Calculated properties

Task: estimate the DFT (LDA) result for orthorhombic Ir1 V1 (Pmma) (at the lattice parameters of CrIr).
Answer: mean density of states in a window of roughly ±0.2 eV centred on E_F 1.220 states/eV per atom and average electron speed at the Fermi level 3.063 10⁵ m/s

Task: estimate the rev-vdW-DF2 result for tetragonal Pt8 Sc1 (I4/mmm).
Answer: mean density of states in a window of roughly ±0.2 eV centred on E_F 0.953 states/eV per atom